Simulation summary

[PBEsol (partly with r2SCAN force constants) + T-matrix and Boltzmann transport] 4H-SiC (P63mc), Be on Si's site, 4H polytype, hexagonal (h) Si site, charge -2, no free-carrier scattering, 1e20 defects/cm³, averaged over directions (remark: the same calculation in r2SCAN missed its lab check on dopants that give free carriers; the defect's scattering is probably a little low; the change in the bonds probably reaches beyond the atoms calculated): suppression of the phonon thermal conductivity at room temperature = 22 %, thermal resistivity increment ΔW (300 K) = 0.66 m K/kW
[r2SCAN + T-matrix and Boltzmann transport] alpha-Al2O3 (R-3c), interstitial C, charge +4, no free-carrier scattering, 1e20 defects/cm³, averaged over directions (remark: this method missed its lab check on dopants that give free carriers; the defect's scattering is probably a little low): suppression of the phonon thermal conductivity at room temperature = 26 %, thermal resistivity increment ΔW (300 K) = 9.1 m K/kW
[HSE06 (partly with r2SCAN force constants) + T-matrix and Boltzmann transport] diamond (carbon), substitutional Cl, q = +2, S = 1/2, n_def = 1 × 10²⁰ cm⁻³, no scattering by free electrons or holes (remark: the same calculation in r2SCAN missed its lab check on dopants that give free carriers; leaves out scattering by the defect's spin or reorientation; from a small supercell, whose images affect the defect strongly; the force constants are rough): suppression of the phonon thermal conductivity at room temperature = 77 %, thermal resistivity increment ΔW (300 K) = 1.3 m K/kW
[r2SCAN + T-matrix and Boltzmann transport] diamond cubic elemental silicon, substitutional Al, -1 charge state, 1 × 10²⁰ defects per cm³, excluding phonon scattering by free carriers (remark: this method missed its lab check on dopants that give free carriers): suppression of the phonon thermal conductivity at room temperature = 17 %, thermal resistivity increment ΔW (300 K) = 1.3 m K/kW
[PBEsol (partly with r2SCAN force constants) + T-matrix and Boltzmann transport] α-gallia (R-3c, #167), P-on-O substitution, direction-averaged, q = -1, n_def = 1e20 cm⁻³, carrier-phonon scattering not included (remark: the same calculation in r2SCAN missed its lab check on dopants that give free carriers; the defect's scattering is probably a little low): suppression of the phonon thermal conductivity at room temperature = 21 %, thermal resistivity increment ΔW (300 K) = 17 m K/kW
[HSE06 (partly with r2SCAN force constants) + T-matrix and Boltzmann transport] zinc blende gallium monoarsenide (F-43m, #216), Cr-on-Ga substitution, defect charge -1, spin moment 4 μ_B, concentration 1·10²⁰ cm⁻³, neglecting scattering by free electrons and holes (remark: the same calculation in r2SCAN missed its lab check on dopants that give free carriers; the defect's scattering is probably a little low; leaves out scattering by the defect's spin or reorientation; rough, as its electronic state depends on the k-points): suppression of the phonon thermal conductivity at room temperature = 60 %, thermal resistivity increment ΔW (300 K) = 33 m K/kW
[HSE06 (partly with r2SCAN force constants) + T-matrix and Boltzmann transport] wurtzite AlN (P63mc), Sn on Al's site, charge +1, no free-carrier scattering, 1e20 defects/cm³, averaged over directions (remark: the same calculation in r2SCAN missed its lab check on dopants that give free carriers; the defect's scattering is probably a little low): suppression of the phonon thermal conductivity at room temperature = 60 %, thermal resistivity increment ΔW (300 K) = 4.4 m K/kW
[PBEsol (partly with r2SCAN force constants) + T-matrix and Boltzmann transport] bixbyite indium sesquioxide (Ia-3, #206), F in an interstitial position, -1 charge state, 1 × 10²⁰ defects per cm³, excluding phonon scattering by free carriers (remark: the same calculation in r2SCAN missed its lab check on dopants that give free carriers; the defect's scattering is probably a little low): suppression of the phonon thermal conductivity at room temperature = 6.1 %, thermal resistivity increment ΔW (300 K) = 5.1 m K/kW
[PBEsol (partly with r2SCAN force constants) + T-matrix and Boltzmann transport] hexagonal gallium mononitride, Pt-on-Ga substitution, neutral charge state, spin moment 3 μ_B, defect density 1×10²⁰ cm⁻³, orientationally averaged (remark: the same calculation in r2SCAN missed its lab check; leaves out scattering by the defect's spin or reorientation): suppression of the phonon thermal conductivity at room temperature = 60 %, thermal resistivity increment ΔW (300 K) = 6.8 m K/kW
[PBEsol (partly with r2SCAN force constants) + T-matrix and Boltzmann transport] ZnInGaO4 (IGZO) (R3m, #160), zinc monovacancy (V_Zn), ordered host, defect charge -2, defect density 1E20/cm³, carrier scattering of phonons omitted, direction-averaged (remark: the same calculation in r2SCAN missed its lab check on dopants that give free carriers; the defect's scattering is probably a little low; the real, disordered material conducts heat much less well; probably a little high, from the phonon mesh; a lower structure may have been missed; this charge state may not be the stable one): suppression of the phonon thermal conductivity at room temperature = 25 %, thermal resistivity increment ΔW (300 K) = 14 m K/kW
[HSE06 (partly with r2SCAN force constants) + T-matrix and Boltzmann transport] zinc blende gallium monophosphide (F-43m, #216), F-on-P substitution, defect charge +2, F in a relaxed off-site position, scattering by free carriers excluded, 1e20 defects per cm³ (remark: the same calculation in r2SCAN missed its lab check on dopants that give free carriers; the defect's scattering is probably a little low): suppression of the phonon thermal conductivity at room temperature = 73 %, thermal resistivity increment ΔW (300 K) = 24 m K/kW
[HSE06 (partly with r2SCAN force constants) + T-matrix and Boltzmann transport] zinc-blende AlP (F-43m), O on P's site, charge +1, O relaxed off the site, no free-carrier scattering, 1e20 defects/cm³ (remark: the same calculation in r2SCAN missed its lab check on dopants that give free carriers; the defect's scattering is probably a little low): suppression of the phonon thermal conductivity at room temperature = 52 %, thermal resistivity increment ΔW (300 K) = 10 m K/kW
[PBEsol (partly with r2SCAN force constants) + T-matrix and Boltzmann transport] cubic aluminium arsenide, Si in an interstitial position, +2 charge state, 1 × 10²⁰ defects per cm³, excluding phonon scattering by free carriers (remark: the same calculation in r2SCAN missed its lab check on dopants that give free carriers; the defect's scattering is probably a little low): suppression of the phonon thermal conductivity at room temperature = 61 %, thermal resistivity increment ΔW (300 K) = 22 m K/kW